crystal; space group; case; theory; computed electronic band gap [eV]; experimental value
ordered In₀.₅Al₀.₅N; P3m1; -1.2% equibiaxial strain in (101̄0); GW (G0W0 from PBEsol); 1.9; In0.5Al0.5N (alloy, wurtzite, P63mc): optical gap = 2.56 eV (film, sputtered on sapphire, degenerate n-type 10^20-10^21 cm-3, Burstein-Moss shifted)
antifluorite Na2Se; Fm-3m; +0.5% biaxial strain in the (111) plane; GW (G0W0 from PBE); 3.5; -